* rhombohedral Cd5 Se1 Te4 (space group R3m), (0001)-plane biaxial strain: -2%: PET-OMat-S (machine-learned potential) strain energy 5.888 meV per atom, mean in-plane stress σ$_{∥}$ (positive = tensile) -1.380 GPa
* triclinic Cd1 S1 Se2 Te1 Zn3 (space group P1), under uniaxial strain of +1.6% in the [001] direction, other dimensions fixed: DFT (PBEsol) strain energy 1.838 meV per atom, uniaxial normal stress (compression negative) 1.512 GPa
* Al3BN2P2 (space group P-4m2), +1.6% biaxial strain in the (001) plane: r2SCAN meta-GGA strain energy 4.822 meV per atom, mean in-plane stress σ$_{∥}$ (positive = tensile) 3.685 GPa
* tetragonal Cu5 Ni1 Pt2 (space group I4/mmm), +2% biaxial strain parallel to (100), zero out-of-plane strain: PET-OMAD-S (machine-learned potential) strain energy 12.44 meV per atom, mean in-plane stress σ$_{∥}$ (positive = tensile) 7.654 GPa
* InSb-IV (space group Cmcm), under uniaxial strain of +2.4% in the [001] direction, other dimensions fixed: DFT (PBEsol) (remark: doubtful) strain energy 3.603 meV per atom
* trigonal O6 Ru2 Sr1 (space group P-31m), (0001)-plane biaxial strain: -4.5%: PET-MAD-S 1.6+D3(BJ) (machine-learned potential) strain energy 41.37 meV per atom, mean in-plane stress σ$_{∥}$ (positive = tensile) -9.909 GPa
* cinnabar (HgS) (space group P3$_{2}$21), (10-10)-plane biaxial strain: -3%: r2SCAN+D3(BJ) strain energy 6.993 meV per atom, mean in-plane stress σ$_{∥}$ (positive = tensile) -1.597 GPa
* Ruddlesden–Popper Sr$_{4}$Ti$_{3}$O$_{10}$, +1% biaxial strain parallel to (001), zero out-of-plane strain: r2SCAN meta-GGA strain energy 3.011 meV per atom, mean in-plane stress σ$_{∥}$ (positive = tensile) 3.719 GPa
* triclinic Br1 Cl3 Cs1 O1 V1 (space group P1), (100)-plane biaxial strain: +1%: DFT (PBEsol) strain energy 0.183 meV per atom, mean in-plane stress σ$_{∥}$ (positive = tensile) 0.105 GPa
* Ta2PtPd (space group Cmmm), +1.5% biaxial strain in the (001) plane, other dimensions held: BEEF-vdW (remark: doubtful) strain energy 11.56 meV per atom
* Cu3Au-type TiIr$_{3}$, (001)-plane biaxial strain: +2%: SevenNet-0 (machine-learned potential) strain energy 7.664 meV per atom, mean in-plane stress σ$_{∥}$ (positive = tensile) 4.040 GPa
* rock-salt SrO, (001)-plane biaxial strain: +1.6%: DFT-LDA strain energy 5.378 meV per atom, mean in-plane stress σ$_{∥}$ (positive = tensile) 3.394 GPa
* Ti3Cu4 (space group I4/mmm), +1% uniaxial strain along [001]: EAM (force field) (remark: doubtful: it relaxed to a cell whose proportions differ from the given one's by over 8%) strain energy 0.180 meV per atom, uniaxial normal stress (compression negative) 0.394 GPa
* trigonal Hg2 S3 Se3 Zn4 (space group P3m1), [0001] axis strained uniaxially by -1%: PET-OMAD-S (machine-learned potential) strain energy 0.642 meV per atom, uniaxial normal stress (compression negative) -0.908 GPa
* trigonal S1 Sb1 (space group P-3m1), under +0.75% shear between [11-20] and [0001]: PET-OMat-S+D3(BJ) (machine-learned potential) strain energy 0.093 meV per atom, shear stress σ$_{s}$ 0.159 GPa
* fluorite-type SrCl$_{2}$, [110] axis strained uniaxially by -0.8%: MACE-MPA-0+D3(BJ) (machine-learned potential) strain energy 0.186 meV per atom, uniaxial normal stress (compression negative) -0.263 GPa
* orthorhombic As1 Au1 Cs2 (space group Cmcm), (001)-plane biaxial strain: -0.75%: r2SCAN meta-GGA strain energy 0.485 meV per atom, mean in-plane stress σ$_{∥}$ (positive = tensile) -0.283 GPa
* half-Heusler TiIrSb, [110] axis strained uniaxially by -2.4%: PET-OMAD-S+D3(BJ) (machine-learned potential) strain energy 4.013 meV per atom, uniaxial normal stress (compression negative) -3.100 GPa
* monoclinic Br2 Cl1 H1 Rb4 (space group P2/m), [001] axis strained uniaxially by -3%: r2SCAN+D4 strain energy 1.495 meV per atom, uniaxial normal stress (compression negative) -0.419 GPa
* rhombohedral Pb3 Se4 Sn2 Te1 (space group R3m), under +4.5% shear between [0001] and [1-100]: DFT (PBEsol) strain energy 8.979 meV per atom, shear stress σ$_{s}$ 2.257 GPa
* tetragonal Mg1 O4 Zn3 (space group P-4m2), (001)-plane biaxial strain: +3%: r2SCAN meta-GGA strain energy 5.966 meV per atom, mean in-plane stress σ$_{∥}$ (positive = tensile) 2.428 GPa
* monoclinic O2 S3 Sb2 Sr2 (space group C2/m), (001)-plane biaxial strain: -1.2%: r2SCAN+rVV10 strain energy 2.426 meV per atom, mean in-plane stress σ$_{∥}$ (positive = tensile) -1.521 GPa
* SrMgSe2 (space group R-3m), +1.5% biaxial strain in the (0001) plane, other dimensions held: r2SCAN meta-GGA strain energy 4.181 meV per atom, mean in-plane stress σ$_{∥}$ (positive = tensile) 1.787 GPa
* monoclinic Ag2 Ga1 In1 Se2 Te2 (space group C2), (001)-plane biaxial strain: +1%: DFT (PBEsol) strain energy 1.382 meV per atom, mean in-plane stress σ$_{∥}$ (positive = tensile) 0.776 GPa
* orthorhombic Mg1 O2 Zn1 (space group Pmmn), (100)-plane biaxial strain: -0.75%: PET-OMat-S (machine-learned potential) strain energy 1.160 meV per atom, mean in-plane stress σ$_{∥}$ (positive = tensile) -2.468 GPa
* pyrochlore Sc2Si2O7 (space group Fd-3m), -2% biaxial strain in the (111) plane: DFT (PBEsol) strain energy 11.63 meV per atom, mean in-plane stress σ$_{∥}$ (positive = tensile) -10.53 GPa
* hexagonal Mo1 O3 (space group P6$_{3}$), (10-10)-plane biaxial strain: +1.2%: r2SCAN meta-GGA strain energy 2.006 meV per atom, mean in-plane stress σ$_{∥}$ (positive = tensile) 2.147 GPa
* omega-phase Nb, under uniaxial strain of +3% in the [1-100] direction, other dimensions fixed: GFN1-xTB (tight binding) strain energy 5.461 meV per atom, uniaxial normal stress (compression negative) 2.231 GPa
* tetragonal Ag1 Ti2 (space group I4/mmm), under uniaxial strain of +2% in the [100] direction, other dimensions fixed: MACE-MPA-0 (machine-learned potential) strain energy 4.301 meV per atom, uniaxial normal stress (compression negative) 3.879 GPa
* orthorhombic Al1 As1 Ga1 Sb1 (space group Pmm2), (001)-plane biaxial strain: -1.6%: DFT-LDA strain energy 4.288 meV per atom, mean in-plane stress σ$_{∥}$ (positive = tensile) -1.690 GPa
* ZrSnPtS6 (space group P3m1), +0.75% shear strain between [1-100] and [0001]: PET-OMAD-S+D3(BJ) (machine-learned potential) (remark: doubtful: it relaxed to a cell whose proportions differ from the given one's by over 8%) strain energy 0.077 meV per atom, shear stress σ$_{s}$ 0.174 GPa
* orthorhombic Se4 Sr5 Te1 (space group Immm), [001] axis strained uniaxially by +3.6%: r2SCAN meta-GGA strain energy 7.767 meV per atom, uniaxial normal stress (compression negative) 2.138 GPa